formula & symmetry & case & method & remark & result \\
\hline
5L-MoS$_2$ in the AbA/BaB/AbA/BaB/AbA configuration & - & sites labeled bottom to top, uppercase for anions and lowercase for cations & DFT-LDA & not checked against measurements & unit-cell parameter frozen at the single-layer value 3.120 Å; electrostatic potential jump from the vacuum below to the vacuum above 0.0 mV; OOP 2D polarization (positive when pointing up) 0.000 pC/m \\
AlN(0001) with 75% NH$_2$ and 25% NH$_3$ on the top-layer Al sites & - & Al atom (bonded to 3 C, and to N of the surface) of intact adsorbed AlMe3, adsorption density 1.00 nm⁻² & HSE06 ΔSCF on r²SCAN+rVV10 geometries & its lab check passed, but had no case like this; the slab has an unscreened polarization field; the slab's own field lowers the top's lines by roughly 0.55 eV against the substrate's & ΔBE(Al 2p3/2) vs. the substrate peak -1.14 eV \\
amorphous In-Ga-Zn oxide (In:Ga:Zn = 1:3:2) & - & O atom (bonded to 2 In, 1 Ga and 1 Zn; 3.84 Å from the defect) at an O vacancy holding one H (charge -1; as H on metal; the missing O was bonded to 3 Ga; nearest metals Ga at 1.6 Å, Ga at 1.8 Å, Ga at 2.1 Å, Ga at 3.4 Å and Ga at 3.6 Å) & HSE06 on r²SCAN geometries & such values missed their lab check; a learned potential made the glass; metals trap two of the electrons, and in HSE06 such forms are almost never as stable as charge +1 & electric quadrupole coupling constant C_Q of the O-17 nucleus -2.63 MHz \\
ZnInGaO4 & R3m & Sb on Zn's site, ordered model, charge +1, no free-carrier scattering, 1e20 defects/cm³, averaged over directions & HSE06 (partly with r²SCAN force constants) + T-matrix and Boltzmann transport & the same calculation in r2SCAN missed its lab check on dopants that give free carriers; the defect's scattering is probably a little low; the real, disordered material conducts heat much less well & 200 K lattice thermal conductivity 18.0 W/m-K; 400 K lattice thermal conductivity 10.0 W/m-K; 600 K lattice thermal conductivity 7.17 W/m-K \\
zinc blende SiGe & F$\bar{4}$3m & vacancy–B complex (Vac$_{\mathrm{Si}}$–B$_{\mathrm{Ge}}$), an ordered alloy, charge +1, atom: Si with 1 B at 2.03 Å and 3 Ge at 2.43 to 2.44 Å, 2.0 Å from the defect & PBEsol ΔSCF on r²SCAN geometries & such values missed their lab check; one k-point can split like atoms by about 0.3 eV; the frozen core may make Si's shifts 10 to 20% too large; less sure, as charge may have moved towards the hole & Si 2p XPS chemical shift relative to the defect-free host 0.10 eV \\
(113) twin grain boundary in MnP-structured NiSi & - & - & LAK + Landauer transport & the same calculation in r2SCAN missed its lab check on pure metals' clean boundaries & specific resistance 2.21 fΩ m²; mean electron reflection probability 55.4 %; Landauer conductance per unit area 0.2513 ×10¹⁵ S/m² \\
amorphous indium zinc oxide with an atomic In:Zn ratio of 1:1 & - & O atom (bonded to 2 In and 2 Zn at 1.97 to 2.15 Å), sample 4, generated by quenching, no defect introduced & HSE06 on r²SCAN geometries & such values missed their lab check; a learned potential made the glass; the sign means little, as η is near 1 & electric quadrupole coupling constant C_Q of the O-17 nucleus 3.22 MHz \\
Mo(110) with one threefold-site O atom per two top-layer Mo atoms (2×1 periodicity) & - & surface Mo atom (bonded to 2 O and 10 Mo, and to O of the adsorbate; 1.1 Å below the adsorbate-free surface's top heavy atom) beside intact adsorbed MeCHO, adsorption density 0.89 nm⁻² & RPBE ΔSCF on r²SCAN+rVV10 geometries & - & BE(Mo 3d5/2) relative to the Fermi edge with single-line experimental calibration 228.36 eV; ΔBE(Mo 3d5/2) vs. the substrate peak 0.46 eV \\
beta-gallium oxide & C2/m & Y-on-Ga substitution, neutral defects on octahedrally coordinated Ga sites at 1×10²⁰ cm⁻³, orientation-averaged & HSE06 (partly with r²SCAN force constants) + T-matrix and Boltzmann transport & the same calculation in r2SCAN missed its lab check & 200 K lattice thermal conductivity 21.6 W/m-K; 400 K lattice thermal conductivity 10.4 W/m-K; 600 K lattice thermal conductivity 6.99 W/m-K \\
an adlayer of NO on W(110) & - & 1.14 nm² cell & optB88-vdW//rev-vdW-DF2 & at best metastable in rev-vdW-DF2 & mean adsorption energy per adsorbate at 0.9 per nm² (negative values mean binding) -3.73 eV; mean adsorption energy per adsorbate at 3.5 per nm² (negative values mean binding) -3.79 eV; mean adsorption energy per adsorbate at 5.3 per nm² (negative values mean binding) -3.74 eV; mean adsorption energy per adsorbate at 17.6 per nm² (negative values mean binding) -2.07 eV \\
an isolated pair of neutral Ni and Mo atoms & - & lowest electronic state found, relative to the separate atoms & scalar-relativistic MP2 & not checked against measurements; less sure, as one determinant describes the pair poorly; far from CCSD(T), as second order isn't enough & interatomic potential at 1.3 Å 20.39 eV; interatomic potential at 1.6 Å 1.662 eV; interatomic potential at 1.8 Å -2.383 eV \\
O_i defect in amorphous In-Ga oxide, cation ratio In:Ga = 1:1 & - & at a site where it rests at charge 0 as a peroxide ion, with O bonded to Ga at 1.93 Å, Ga at 1.94 Å, and O bonded to Ga at 1.98 Å, In at 2.15 Å, Fermi level at the conduction band minimum, against ½O2 & HSE06 (relaxed in HSE06) & a learned potential made the glass; not checked against measurements, and a related check on crystals missed; one site in one model; includes a lasting rearrangement of the glass & defect formation energy, q = -1 0.00 eV; defect formation energy, q = -2 -1.48 eV \\